First-principles data

HSE06 on r2SCAN geometries gives an O atom (bonded to 1 In, 1 Ga and 1 Zn; 2.91 Å from the defect) at interstitial H (charge -1; as H on metal; nearest metals Zn at 1.7 Å, In at 1.9 Å, Zn at 2.6 Å, Zn at 3.4 Å and Ga at 3.4 Å) in am-InGaZnO4 (remark: such values missed their lab check; a learned potential made the glass; usually not the lowest form at this charge) a quadrupole coupling C_Q of ¹⁷O of 4.26 MHz.